Simulation summary

* amorphous 2:1:2 indium-gallium-zinc oxide, In atom (bonded to 6 O; to 7 O without the defect; 3.26 Å from the defect) at interstitial H (charge +1; as a hydroxyl; nearest metals Ga at 2.3 Å, Ga at 2.5 Å, Zn at 2.7 Å, Ga at 3.3 Å and In at 3.3 Å): DFT (r2SCAN) (remark: such values missed their lab check, which had only other elements; a learned potential made the glass; includes a lasting rearrangement of the glass; the sign means little, as η is near 1) ¹¹⁵In nuclear quadrupole coupling constant (C_Q) 132 MHz, electric field gradient asymmetry parameter 0.95
* O-Hf3 dangling bond near the amorphous-HfO<sub>2</sub>/monolayer-WS<sub>2</sub> heterointerface, 1.4 Å into the amorphous HfO2 from interface 2, total charge 0, reaction: O-H + H′2 → O-H′ + HH′: r2SCAN+rVV10 (remark: one path at one site in one model; not checked against measurements) energy of the reaction's starting structure, taking the isolated uncharged passivated site plus H<sub>2</sub> in vacuum as zero 0.33 eV, FS energy vs. lone neutral passivated center and H<sub>2</sub>(g) 0.33 eV